Formula, Space group, Case, Functional, Result, experiment
rhombohedral Be4BO4N, "R3m, no. 160", -, DFT (PBE), ρ 3.07 g/cm^3; energy relative to competing phases 67 meV/atom; atomisation energy per atom 6.27 eV atom⁻¹, -
tetragonal Mn2CeSi2, "I4/mmm, no. 139", -, DFT (PBE), magnetic moment 0.00 Bohr magnetons per atom, -
tetragonal PdMnRbF6, "I-4m2, no. 119", -, DFT (r2SCAN), volume per atom 15.3 A^3/atom, -
hexagonal LaBa2F7, "P63/mmc, no. 194", -, hybrid DFT (HSE06), computed direct band gap 8.22 eV, -
rhombohedral TiFeSr2O6, "R-3m, no. 166", -, DFT (r2SCAN), maximum on-site magnetic moment 3.84 μ_B; magnetic polarization J 0.40 T; energy of the lowest non-ferromagnetic order relative to the ferromagnetic state 10 meV per magnetic atom, -
Sb2Te2Se, R-3m, -, r2SCAN+D4, volume per atom 31.0 A^3/atom, -
Na2PtGe, P63/mmc, -, r2SCAN+rVV10, formation enthalpy -0.33 eV atom⁻¹, -
alpha-quartz SiO2, P3221, -, DFT (PBE), bulk modulus B 32 GPa, bulk modulus 36.6 GPa (quartz)
monoclinic ScRb2SbSe4, "P2/m, no. 10", -, r2SCAN+rVV10, computed V(dE_g/dV) -0.39 eV; band gap pressure coefficient 9.1 meV per GPa; computed volume deformation potential of the minimum direct band gap -0.73 eV, -
cubic FeV3, "Pm-3n, no. 223", spin-paired calculation, DFT (r2SCAN), bulk modulus B 232 GPa, -
orthorhombic CrTiScB6, "Pmma, no. 51", -, DFT (PBE), volume per atom 8.8 A^3/atom, -
LiY2Al3, P63/mmc, -, DFT (r2SCAN), formation enthalpy -0.43 eV atom⁻¹, -